Computed values

crystal & symmetry & theory & remark & result \\
\hline
HfSeH2 & R3m & PET-OMAD-S (machine-learned potential) & - & elastic constant C44 77.84 GPa; Poisson's ratio (Hill average) 0.195; longitudinal speed of sound in a polycrystal 5.201 km/s; transverse speed of sound in a polycrystal 3.200 km/s; elastic Debye temperature 464.5 K \\
LaFeSi3 (lanthanum iron silicide) & I4mm & HSE12s & - & bulk modulus 125 GPa \\
Nb-V-Mn-Al compound NbV2Mn3Al6 & Imm2 & HISS & - & computed band gap 0.34 eV \\
K4Ca4BiAs3 & I4mm & HSE06 hybrid DFT & doubtful: it includes the strain energy of another functional's geometry & energy of mixing from KCaAs and KCaBi in the P4/nmm structure 8.308 meV/atom \\